Ni2PdPtO6 in R3 | r2SCAN+U | volumetric mass density: 8.18 g/cm3 | decomposition energy (negative if stable): 2 meV per atom
CaInSn in P63/mmc | GGA-PBEsol | volumetric mass density: 5.47 g/cm3 | decomposition energy (negative if stable): 30 meV per atom | electronic density of states at the Fermi level N(E_F): 0.16 per eV per atom
Li4ZnAlAs3 in Cm | r²SCAN | volumetric mass density: 3.63 g/cm3 | decomposition energy (negative if stable): -25 meV per atom | cohesive energy (E_coh): 2.96 eV atom⁻¹
AtBr in Cmc21 | r2SCAN+D4 | volumetric mass density: 5.56 g/cm3